| formula | case | functional | volume per cation site [Å³] | mean in-plane stress (positive if tensile) [GPa] |
|---|---|---|---|---|
| antipolar orthorhombic Pbca ZrO2 with a silicon cation fraction of 6.25% | clamped to the polar phase's (111) plane at +3% biaxial strain, in its own lowest orientation, one quasi-random Zr30Si2O64 cell | r²SCAN+rVV10 | 34.59 | 10.3 |